La2PF2 (#164)
functional: PBEsol
surface energy of the most stable facet and termination: 0.40 J/m^2
electron work function for the energetically most favorable surface orientation and termination: 2.26 eV

cesium lanthanum copper arsenide (CsLaCu4As4) (#123)
functional: r²SCAN
surface energy of the most stable facet and termination: 0.28 J/m^2